[r2SCAN] Ga4HgP4Se (space group #160), at 300 kelvin: phonon thermal conductivity in the a direction inside one 100 nm grain = 4.8 W/m-K, grain-interior phonon thermal conductivity parallel to b at 100 nm grain size = 4.8 W/m-K, lattice contribution to the thermal conductivity along c within one grain of size 100 nm = 0.96 W/m-K
[r2SCAN] beta-zinc orthoarsenite, at 600 kelvin: phonon thermal conductivity in the a direction inside one 100 nm grain = 0.80 W/m-K, grain-interior phonon thermal conductivity parallel to b at 100 nm grain size = 1.2 W/m-K, lattice contribution to the thermal conductivity along c within one grain of size 100 nm = 0.80 W/m-K
[r2SCAN] lutetium copper sulfide (LuCuS2) (space group #156), at 300 kelvin: phonon thermal conductivity in the a direction inside one 100 nm grain = 3.4 W/m-K, grain-interior phonon thermal conductivity parallel to b at 100 nm grain size = 3.4 W/m-K, lattice contribution to the thermal conductivity along c within one grain of size 100 nm = 1.9 W/m-K
[r2SCAN+rVV10] BiCrSe3 (space group P21/m), at 600 K: phonon thermal conductivity in the a direction inside one 100 nm grain = 1.5 W/m-K, grain-interior phonon thermal conductivity parallel to b at 100 nm grain size = 2.5 W/m-K, lattice contribution to the thermal conductivity along c within one grain of size 100 nm = 0.29 W/m-K
[r2SCAN] LiCrSnS4 (space group Imma), at 300 K: phonon thermal conductivity in the a direction inside one 100 nm grain = 5.5 W/m-K, grain-interior phonon thermal conductivity parallel to b at 100 nm grain size = 5.2 W/m-K, lattice contribution to the thermal conductivity along c within one grain of size 100 nm = 4.3 W/m-K
[r2SCAN] La3YSc4O12 (space group Pm), at 300 K: phonon thermal conductivity in the a direction inside one 100 nm grain = 2.6 W/m-K, grain-interior phonon thermal conductivity parallel to b at 100 nm grain size = 2.5 W/m-K, lattice contribution to the thermal conductivity along c within one grain of size 100 nm = 2.4 W/m-K
[r2SCAN] AgGaGeS4 (space group I-4), at 600 K: phonon thermal conductivity in the a direction inside one 100 nm grain = 0.87 W/m-K, grain-interior phonon thermal conductivity parallel to b at 100 nm grain size = 0.87 W/m-K, lattice contribution to the thermal conductivity along c within one grain of size 100 nm = 1.0 W/m-K
[r2SCAN] IrP3O9 (space group #2), at 600 kelvin: phonon thermal conductivity in the a direction inside one 100 nm grain = 2.0 W/m-K, grain-interior phonon thermal conductivity parallel to b at 100 nm grain size = 2.3 W/m-K, lattice contribution to the thermal conductivity along c within one grain of size 100 nm = 2.1 W/m-K
[r2SCAN] potassium lutetium sulfide (KLuS2) (space group #166), at 300 kelvin: phonon thermal conductivity in the a direction inside one 100 nm grain = 4.4 W/m-K, grain-interior phonon thermal conductivity parallel to b at 100 nm grain size = 4.4 W/m-K, lattice contribution to the thermal conductivity along c within one grain of size 100 nm = 1.5 W/m-K
[r2SCAN] NbPrNaKO5 (space group #129), at 300 kelvin: phonon thermal conductivity in the a direction inside one 100 nm grain = 2.5 W/m-K, grain-interior phonon thermal conductivity parallel to b at 100 nm grain size = 2.5 W/m-K, lattice contribution to the thermal conductivity along c within one grain of size 100 nm = 1.6 W/m-K
[r2SCAN] strontium niobium nitride (Sr2NbN3) (space group #15), at 600 kelvin: phonon thermal conductivity in the a direction inside one 100 nm grain = 1.4 W/m-K, grain-interior phonon thermal conductivity parallel to b at 100 nm grain size = 1.1 W/m-K, lattice contribution to the thermal conductivity along c within one grain of size 100 nm = 1.2 W/m-K
[r2SCAN] Sc3O2F5 (space group #62), at 300 kelvin: phonon thermal conductivity in the a direction inside one 100 nm grain = 5.2 W/m-K, grain-interior phonon thermal conductivity parallel to b at 100 nm grain size = 2.7 W/m-K, lattice contribution to the thermal conductivity along c within one grain of size 100 nm = 3.6 W/m-K
[r2SCAN+rVV10] antimony triselenide (Sb2Se3) (space group #14), at 300 kelvin: phonon thermal conductivity in the a direction inside one 100 nm grain = 1.1 W/m-K, grain-interior phonon thermal conductivity parallel to b at 100 nm grain size = 0.42 W/m-K, lattice contribution to the thermal conductivity along c within one grain of size 100 nm = 1.3 W/m-K
[r2SCAN] ZnBeO2 (space group I-42d), at 300 K: phonon thermal conductivity in the a direction inside one 100 nm grain = 11 W/m-K, grain-interior phonon thermal conductivity parallel to b at 100 nm grain size = 11 W/m-K, lattice contribution to the thermal conductivity along c within one grain of size 100 nm = 11 W/m-K
[r2SCAN+U] LTT NiPr2O4, at 300 kelvin: phonon thermal conductivity in the a direction inside one 100 nm grain = 2.8 W/m-K, grain-interior phonon thermal conductivity parallel to b at 100 nm grain size = 2.8 W/m-K, lattice contribution to the thermal conductivity along c within one grain of size 100 nm = 2.9 W/m-K
[r2SCAN+rVV10] Ag2GeTe3 (space group #36), at 300 kelvin: phonon thermal conductivity in the a direction inside one 100 nm grain = 0.41 W/m-K, grain-interior phonon thermal conductivity parallel to b at 100 nm grain size = 0.40 W/m-K, lattice contribution to the thermal conductivity along c within one grain of size 100 nm = 0.43 W/m-K